ThCr2Si2-type ScCo<sub>2</sub>Si<sub>2</sub> by PBEsol => volume 13 Å³ per atom